According to hybrid DFT (HSE06), the Be$_{Si}$–Mg$_{Si}$ complex in 4H-SiC (space group P6$_{3}$mc) (4H polytype, charge 0, spin 1, on the hexagonal site of Si and the hexagonal site of Si, about C1 symmetry, nucleus: Be with 3 C at 1.79 to 1.82 Å, part of the defect, 3.6 Å from the atom with the most spin) (remark: may be spin-contaminated) has an isotropic ⁹Be HFCC a$_{iso}$ of -0.53 MHz, a ⁹Be anisotropic hyperfine parameter b (A∥ = a + 2b) of 0.55 MHz, an e²qQ/h (⁹Be) of 1.47 MHz, an EFG asymmetry parameter η of 0.11, an integrated spin magnetization in the atom's Voronoi volume of -0.031 electrons and a local p-channel spin population (PAW-sphere projection) of -0.014 electrons.